formula	space group	case	method	remark	result
wurtzite AlN	P63mc	O on N's site next to Y on Al's site, in its lowest form at each charge	HSE	not checked against measurements	relaxation volume in charge state +1 with the Fermi level at the valence band maximum 10.8 Å³; trace of the relaxation volume tensor for q = +1, EF at the CBM 17.8 Å³; rate of change of the formation energy with equibiaxial tensile strain in (001), charge +1, Fermi level at the top of the valence band -177 meV/%; lowest slope of formation energy vs. tensile strain among defect orientations, uniaxial stress along [100], charge +1, Fermi level at the valence band maximum -77 meV/%; strain coefficient of the formation energy (tension positive) for uniaxial loading along [100] with free lateral relaxation, most positive over orientations, charge +1, Fermi level at EV -34 meV/%
CH₂CCHCCH₂ on the Al-terminated (001) surface of θ-phase CuAl₂	-	-	optB88-vdW//rev-vdW-DF2	the same calculation in rev-vdW-DF2 missed its lab check	formation energy with CH₄(g) and H₂(g) as reference states 4.96 eV
antiparallel bilayer of CdI2-type ZnCl2 on H-MoTe2 in AbA CbA stacking	-	sites labeled bottom to top, uppercase for anions and lowercase for cations, strained to the same lattice parameter	LDA	not checked against measurements	vacuum-aligned VBM (upper-side vacuum) -4.990 eV; conduction band edge with respect to the vacuum level above the slab -3.744 eV
Al(CH₃)₃(a) → Al(CH₃)₂(a) + CH₃(a), NiAl(110), Al/Ni termination	-	-	RPBE//rev-vdW-DF2	-	reaction barrier measured from the adsorbed reactant 0.19 eV; transition-state energy referenced to the vapour-phase reactant 0.24 eV
atomic O adsorbed on hydroxylated wurtzite ZnO(0001), with 5.6 bridging OH per nm²	-	adsorbate surface density 0.92 × 10¹⁸ m⁻²	rev-vdW-DF2//r2SCAN+rVV10	not checked against measurements; the slab has an unscreened polarization field; a bond of the surface opens	adsorption energy E_ads (negative = exothermic) -2.75 eV; ΔE_ads relative to ½ O₂(g) 0.33 eV
gas-phase reaction Zr(MeCp)2Me(OMe) + HF → Zr(MeCp)2MeF + MeOH	-	-	ωB97M-V//PBE0-D3(BJ)	not checked against measurements	reaction enthalpy at 298 K -50.4 kJ mol⁻¹; ΔrG (298 K, 1 bar) -58 kJ mol⁻¹; ΔrG (500 K, 1 bar) -64 kJ mol⁻¹; ΔrG (700 K, 1 bar) -70 kJ mol⁻¹
TiN	Fm-3m, no. 225	vacancy-mediated Zn diffusion, on the N sublattice, in a pair with one N vacancy	RPBE on r2SCAN geometries	not checked against measurements	vacancy–solute binding energy, positive for attraction 0.00 eV
MoCl5 adsorbed on bare C54-TiSi2(001)	-	coverage 0.64 per nm², reacted: split into MoCl3 (on Si and Ti) and 2 × Cl (on Ti), 2 Mo-Cl bonds opened	rev-vdW-DF2	not checked against measurements; the thin slab distorts; the surface is metastable, as it has a lower form; other products may be lower	reactive chemisorption energy, gas-phase reference (negative = exothermic) -7.69 eV
Ge-N cleavage by F⁻(aq) in Ge(OH)₃-NHGe(OH)₃ (oxidized Ge nitride surface, cluster model)	-	extra explicit waters: 3, etchant: 1 M, mechanism: associative	LC-ωPBE-D3(BJ)/SMD//B3LYP-D4	this method missed its lab check	relative Gibbs energy of TS4 (Ge-N bond breaking, 25 °C, separated reactants set to zero) 44.7 kJ mol⁻¹; ΔGPC relative to isolated reactants (T = 25 °C) 0.2 kJ mol⁻¹
amorphous In-Zn oxide (In:Zn = 1:5)	-	Zn atom (bonded to 4 O; 3.79 Å from the defect) at interstitial H (charge -1; as a hydroxyl; nearest metals Zn at 2.3 Å, Zn at 2.3 Å, In at 2.5 Å, Zn at 2.6 Å and Zn at 2.6 Å)	HSE06 on r2SCAN geometries	such values missed their lab check; a learned potential made the glass; it may ionize in a larger cell; metals trap two of the electrons, and in HSE06 such forms are almost never as stable as charge +1; includes a lasting rearrangement of the glass	⁶⁷Zn quadrupole coupling C_Q (eQV_zz/h) 13.9 MHz
m-HfO₂ (space group P21/c) with substitutional Y at 3.12% and Sc at 3.12% of cation sites plus charge-compensating vacancies at 1.56% of O sites	-	cell and ions relaxed to zero stress, single Hf₃₀YScO₆₃ SQS cell	HSE	not checked against measurements	calculated Eg (counting any defect levels) 5.28 eV
amorphous In₂O₃	-	In atom (bonded to 6 O; 3.75 Å from the defect) at an O vacancy (charge 0; the missing O was bonded to 4 In; nearest metals In at 1.8 Å, In at 2.2 Å, In at 2.9 Å, In at 3.0 Å and In at 3.1 Å)	HSE06 on r2SCAN geometries	such values missed their lab check, which had only other elements; a learned potential made the glass; it may ionize in a larger cell; includes a lasting rearrangement of the glass	quadrupole coupling constant C_Q of ¹¹⁵In -168 MHz
low-density a-InGaZnO₄ model with ρ = 5.53 g·cm⁻³	-	Ga atom (bonded to 4 O at 1.81 to 1.93 Å), pristine, quenched model 3	HSE06 on r2SCAN geometries	such values missed their lab check; a learned potential made the glass	NQCC C_Q for Ga-71 -25.3 MHz
gaseous Zn(EtCp)	-	name: (ethylcyclopentadienyl)zinc	ωB97M-V without VV10//ωB97X-D3(BJ)	not checked against measurements	average static electronic dipole polarizability 16.3 Å³
free-standing (010) slab of polar orthorhombic (Pca21) ZrO₂ with 6 cation layers	-	bulk P along [001], HCl surface density of 2 per 27 Å² on each of the two faces	r2SCAN+rVV10	not checked against measurements; sensitive to the arrangement of H	absolute difference in E_vac between the top and bottom surfaces 0.00 eV; ionisation energy minus that of the adsorbate-free film (taken from the bulk valence band edge, mean of both sides) 1.08 eV
amorphous phase of In-Ga-Zn-O with 1:4:1 cation stoichiometry	-	Ga atom (bonded to 4 O; to 5 O without the defect; 2.22 Å from the defect) at an O vacancy (charge +2; the missing O was bonded to 2 In and 1 Ga; nearest metals Ga at 2.2 Å, In at 2.5 Å, In at 2.6 Å, Ga at 3.1 Å and In at 3.4 Å)	r²SCAN	such values missed their lab check; a learned potential made the glass	NQCC C_Q for Ga-71 -7.5 MHz; ηQ 0.44
deposition reaction Mo(C₆H₆)₂ + Si₂H₆ → MoSi₂ + 2 C₆H₆ + 3 H₂ (solid MoSi₂, all other species gaseous)	-	-	optB88-vdW//rev-vdW-DF2	this method missed its lab check, putting depositions too far uphill	reaction energy (electronic) -3.10 eV; Gibbs free energy of reaction at 200 °C and 1 bar partial pressure of each gas -4.82 eV; Gibbs free energy of reaction at 300 °C and 1 bar partial pressure of each gas -5.16 eV; Gibbs free energy of reaction at 400 °C and 1 bar partial pressure of each gas -5.50 eV
(110) surface of molybdenum with a 2×1 superstructure of oxygen in threefold hollows at half-monolayer coverage	-	Hf atom (in C11H13Hf; bonded to 11 C, and to 2 O of the surface) of reacted HfCp2Me2 (split into C11H13Hf (on O) and CH3 (on Mo)), adsorbed at a surface density of 0.89 × 10¹⁴ per cm²	r2SCAN on r2SCAN+rVV10 geometries	other products may be lower	ground-state partial charge on Hf from Bader analysis 2.21 e; final-state partial charge on Hf from Bader analysis, including the charge of the core hole 2.06 e; extra electrons in the adsorbate's Bader volumes with the core hole relative to the ground state (overestimate of charge transfer) 0.67
fifth transition state in the aqueous cleavage of the Si-Sn bond of Si(OH)3-SnH3 (a cluster model of SiGeSn) by water	-	3 further explicit waters, in pure water, associative path; at this point: H transfer	ωB97M-V/SMD//B3LYP-D4	-	IAO-derived charge of the silicon center 1.96 e; IAO atomic charge on the departing Sn atom 0.15 e
a-Al₂O₃	-	one Ne atom, lowest-energy site in one cell, centered 2.58 Å from the nearest atom of the pristine glass, shortest contact Ne–O 2.65 Å	r2SCAN on r2SCAN+rVV10 geometries	not checked against measurements; a learned potential made the glass	solution energy (relative to the free gas, negative if bound) 0.14 eV
tetragonal (P42/nmc) HfO2 with Bi on 6.25% of the cation sites and compensating vacancies on 1.56% of the O sites	-	stress-free, one quasi-random Hf30Bi2O63 cell	r²SCAN	the same calculation in r2SCAN+rVV10 missed its lab check; the tetragonal cell is distorted, and is tetragonal only on average	energy relative to the polar orthorhombic Pca2_1 phase 44.8 meV per formula unit
a-HfO₂ with an OH site density of 6.7 sites/nm²	-	reaction [C2H5O]* + MoCl5 → Cl* + [C2H5O]MoCl4 at a full inhibitor layer of ethanol (bound by EtOH + OH* → C2H5O* + H2O; 5.9 per nm²), 1.19 nm² supercell, gas pressure 10 Pa	transition-state theory on r2SCAN+rVV10	not checked against measurements; an unconfirmed saddle; one patch of a glass that a learned potential made; with estimated vibrations	log10 of the net rate per site in s⁻¹ at 250 °C, ignoring competing reactions -6.5; log10 of the net rate per site in s⁻¹ at 400 °C, ignoring competing reactions -5.5; log10 of the net rate per site in s⁻¹ at 550 °C, ignoring competing reactions -4.8
BN	F-43m	Si on B's site next to interstitial H, charge 0, atom: N with 3 B at 1.52 to 1.60 Å and 1 Si at 1.71 Å, 1.7 Å from the defect	r²SCAN	-	ground-state q_Bader(N) -2.26 e; Bader charge difference Δq of N (defective minus pristine crystal) -0.07 e
3C-SiC	-	point defect Se_C, charge state +1, 1 unpaired electron	HSE	-	interatomic separation r(Se-Si) for the 4 Si atoms closest to Se 2.25 Å; Se–Si bond-stretching stiffness for each of the 4 Si atoms closest to Se 10.3 eV/Å²